InP (F-43m), ordered alloy with Si on 1 of 8 In sites, neutral In7SiP8 cell of symmetry F-43m, in shear on (111) along [11-2], other stresses relaxed
functional: r²SCAN
volumetric strain at a shear strain of 1.4%: 0.0 %
volumetric strain at a shear strain of 3.5%: -0.1 %
volumetric strain at a shear strain of 7%: -0.4 %
volumetric strain at a shear strain of 10.5%: -0.8 %
volumetric strain at a shear strain of 14%: -1.3 %
volumetric strain at a shear strain of 17.5%: -1.9 %